DFT results

When ZnSiP2 (chalcopyrite, I-42d) is measured, the band gap is 2.1 eV. ZnSiP2 (zinc silicon phosphide) (Pmm2, no. 25) was studied in DFT (PBE), where its theoretical band-gap energy equals 0.78 eV.
Within DFT (PBE), ordered HgSe0.25Te0.5S0.25 (Aem2, no. 39) is found to have a theoretical band-gap energy of 0.00 eV.
As measured, unstrained Ga2O3 (α, corundum, R-3c) has a band gap of 5.1 eV. Within DFT (PBEsol), alpha-gallium oxide (R-3c, no. 167) (under uniaxial strain of +1% in the [0001] direction) is found to have a theoretical band-gap energy of 2.70 eV.
Within DFT (PBEsol), Mg4WSiO8 (P3m1, no. 156) is found to have a theoretical band-gap energy of 0.00 eV.